Simulation summary

petedunnite (CaZnSi₂O₆); rev-vdW-DF2; calculated largest E_g near the Fermi energy 4.220 eV; calculated ε(lowest unoccupied) − ε(highest occupied) 4.220 eV
γ-trigermanium tetranitride, Ti at the Ge position (TiGe) (6-fold site), sublattice concentration 1/24; DD-r²SCANH; calculated largest E_g near the Fermi energy 3.453 eV; calculated ε(lowest unoccupied) − ε(highest occupied) 3.453 eV
Y₃AlO₆ (Cmc2₁, No. 36), Co at the Al position (CoAl), sublattice concentration 1/4; HSE12; calculated largest E_g near the Fermi energy 4.214 eV; calculated ε(lowest unoccupied) − ε(highest occupied) 4.214 eV; net spin magnetisation per cell 4 Bohr magnetons; maximum site-projected spin moment 3.019 Bohr magnetons
BaZnS₂O₈ (P3̄, No. 147), neutral interstitial S (Sᵢ), 36-atom simulation cell; M05-2X; calculated largest E_g near the Fermi energy 8.154 eV; calculated ε(lowest unoccupied) − ε(highest occupied) 8.154 eV
Cd₃Zn₃S₄Se₂ (P4̄m2, No. 115), neutral S vacancy defect (VS) (site 2 of 2), 24-atom simulation cell; DFT-r2SCAN; calculated largest E_g near the Fermi energy 1.511 eV; calculated ε(lowest unoccupied) − ε(highest occupied) 1.511 eV
Cd₅ZnSe₄Te₂ (Cm, No. 8), neutral Se vacancy defect (VSe) (site 1 of 4), 36-atom simulation cell; HISS+SOC; calculated largest E_g near the Fermi energy 1.884 eV; calculated ε(lowest unoccupied) − ε(highest occupied) 1.884 eV
ordered HfS₁.₇₅Se₀.₂₅, neutral S vacancy defect (VS) (site 2 of 7) in a sheet, 36-atom simulation cell; DFT-PBEsol; calculated largest E_g near the Fermi energy 1.075 eV; calculated ε(lowest unoccupied) − ε(highest occupied) 0.000 eV
Ga3Al5As3Sb5 (Cm); DFT-HSE06; calculated largest E_g near the Fermi energy 0.424 eV; calculated ε(lowest unoccupied) − ε(highest occupied) 0.424 eV
ordered Sc₀.₇₅Ga₀.₂₅N (Pmmm, No. 47); BLYP; calculated largest E_g near the Fermi energy 0.480 eV; calculated ε(lowest unoccupied) − ε(highest occupied) 0.480 eV
anhydrous magnesium oxalate (P2₁/c, No. 14), neutral O vacancy defect (VO) (3-fold site), 28-atom simulation cell; DFT-HSE06 (remark: doubtful); calculated largest E_g near the Fermi energy 3.206 eV
barium dioxide (Cmce, No. 64), neutral Ba vacancy defect (VBa) (site 1 of 2), 24-atom simulation cell; DFT-HSE06; calculated largest E_g near the Fermi energy 3.059 eV; calculated ε(lowest unoccupied) − ε(highest occupied) 1.036 eV; net spin magnetisation per cell 2 Bohr magnetons; maximum site-projected spin moment 0.401 Bohr magnetons
Ca₃RuO₆ (R3̄, No. 148), neutral O vacancy defect (VO) (site 1 of 2), 40-atom simulation cell; TM; calculated largest E_g near the Fermi energy 0.405 eV; calculated ε(lowest unoccupied) − ε(highest occupied) 0.000 eV
GdVO4 (I41/amd), C substituting for O, 1 in 24; DFT-PBEsol; calculated largest E_g near the Fermi energy 0.932 eV; calculated ε(lowest unoccupied) − ε(highest occupied) 0.932 eV
Rb₂InBiI₆ (R3, No. 146), Br at the I position (BrI) (site 2 of 2), sublattice concentration 1/24; PBE0-1/3; calculated largest E_g near the Fermi energy 3.093 eV; calculated ε(lowest unoccupied) − ε(highest occupied) 3.093 eV
Ba2GeP2 (P21/c), Ag substituting for Ge, 1 in 8; DFT-PBEsol; calculated largest E_g near the Fermi energy 0.490 eV; calculated ε(lowest unoccupied) − ε(highest occupied) 0.000 eV
GaAl6NP6 (Cm), C substituting for P (site 5 of 6), 1 in 18; SG4; calculated largest E_g near the Fermi energy 0.722 eV; calculated ε(lowest unoccupied) − ε(highest occupied) 0.000 eV
anhydrous calcium sulfate (I4₁/a, No. 88), Sr at the Ca position (SrCa), sublattice concentration 1/8; B3LYP; calculated largest E_g near the Fermi energy 8.494 eV; calculated ε(lowest unoccupied) − ε(highest occupied) 8.494 eV
SiC2N4 (Pn-3m); mBEEF; calculated largest E_g near the Fermi energy 4.523 eV; calculated ε(lowest unoccupied) − ε(highest occupied) 4.523 eV
tetragonal tungstic oxide (P4/ncc, No. 130), Mg at the W position (MgW), sublattice concentration 1/8; DFT-r2SCAN (remark: doubtful: the moment doesn't fit the electron count, so bands are partly filled on this k-mesh); calculated largest E_g near the Fermi energy 1.274 eV; calculated ε(lowest unoccupied) − ε(highest occupied) 0.000 eV [measured: undoped WO3 (P21/c): band gap 2.6 eV (bulk)]
VCdI4, neutral Cd vacancy in a sheet, 36-atom cell; WC; calculated largest E_g near the Fermi energy 0.835 eV; calculated ε(lowest unoccupied) − ε(highest occupied) 0.000 eV
ordered Mg₀.₆₂₅Zn₀.₃₇₅O (I4/mmm, No. 139), Cd at the Mg position (CdMg) (site 2 of 2), sublattice concentration 1/10; vdW-DF3-opt2; calculated largest E_g near the Fermi energy 1.273 eV; calculated ε(lowest unoccupied) − ε(highest occupied) 1.273 eV
ZnFePO5 (P-1); DFT-HSE06; calculated largest E_g near the Fermi energy 3.380 eV; calculated ε(lowest unoccupied) − ε(highest occupied) 3.380 eV; maximum site-projected spin moment 4.102 Bohr magnetons
ordered Sc₀.₆₂₅In₀.₃₇₅N (P2/m, No. 10), Zr at the Sc position (ZrSc) (site 3 of 4), sublattice concentration 1/10; DFT-HSE06; calculated largest E_g near the Fermi energy 2.021 eV; calculated ε(lowest unoccupied) − ε(highest occupied) 0.000 eV
MnS2, neutral Mn vacancy in a sheet, 36-atom cell; DFT-HSE06; calculated largest E_g near the Fermi energy 0.244 eV; calculated ε(lowest unoccupied) − ε(highest occupied) 0.130 eV; net spin magnetisation per cell 29 Bohr magnetons; maximum site-projected spin moment 3.449 Bohr magnetons